Simulation summary

the gas-phase dissociative electron attachment e⁻ + PtCp2 → PtCp + Cp⁻ / ωB97M-V//ωB97X-D3(BJ) (remark: not checked against measurements) / thermochemical threshold energy at 0 K: 1.71 eV